Compound; Space group; System; Functional; Remark; Surface energy per unit area [J m-2]; experimental value
beta-PtI2; P21/c; (010) surface plane, thickness t = 8.5 Å; RPBE; doubtful: it includes the strain energy of another functional's geometry; 0.25; -
WC-type NbN; P-6m2; (11-20) surface, 7.4 Å film; PET-OMat-S (machine-learned potential); -; 2.73; -
Al1 As2 In2 Sb1; P3m1; (11-20) surface plane, thickness t = 6.6 Å; MACE-MPA-0 (machine-learned potential); -; 0.40; -
fcc Pd; -; (111) surface plane, thickness t = 4.6 Å; DFT (PBE); -; 1.32; Pd (fcc, Fm-3m): mean surface energy 2.1 J/m²